{"formula": "orthorhombic MoNbO5", "sg": "Amm2, orthorhombic", "case": "at 2 GPa", "xc": "LDA", "calculated energy gap [eV]": 0.0}
{"formula": "tetragonal CdS (cadmium sulfide)", "sg": "I-4m2, tetragonal", "case": "on the lattice of MnS", "xc": "PET-OMat-S (machine-learned potential)", "remark": "doubtful", "polycrystalline shear modulus in the Voigt-Reuss-Hill approximation [GPa]": 10.55, "Hill-averaged Young's modulus [GPa]": 30.58, "C11 [GPa]": 119.4, "C12 [GPa]": 84.69, "C13 [GPa]": 97.09, "C33 [GPa]": 106.6, "experimental value": "unstrained CdS (hexagonal, P63mc): shear modulus 15 GPa (polycrystal, 293 K), Young's modulus 42 GPa (293 K, polycrystal average from single-crystal data)"}
{"formula": "hexagonal GaZnAu6", "sg": "P-6m2, hexagonal", "xc": "SCAN", "remark": "doubtful: it includes the strain energy of another functional's geometry", "E_form [eV per atom]": -0.1}
{"formula": "tetragonal ZrScN2", "sg": "P4/mmm, tetragonal", "xc": "TM", "E_form [eV per atom]": -2.0}
{"formula": "tetragonal Ir4MnGe6", "sg": "I-42m, tetragonal", "case": "on the lattice of MnCo4Ge6", "xc": "PBEsol", "speed of sound (shear waves, polycrystal) [km s⁻¹]": 2.437, "Debye characteristic temperature from elastic data [K]": 339.4}
{"formula": "monoclinic MoMg2N3", "sg": "C2/c, monoclinic", "xc": "PBEsol", "E_form [eV per atom]": -0.8}
{"formula": "CuYS2", "sg": "P-4m2", "xc": "MGGAC", "remark": "doubtful", "directional harmonic mean hole mass ⟨1/m_h*⟩⁻¹ [mₑ]": 1.569}
{"formula": "orthorhombic AuAg3Ti3", "sg": "Amm2, orthorhombic", "xc": "optB88-vdW", "DOS within ~0.4 eV of E_F [states/eV per atom]": 0.655, "degree of spin polarisation around E_F [%]": 8.99, "largest on-site spin moment [μB]": 0.505}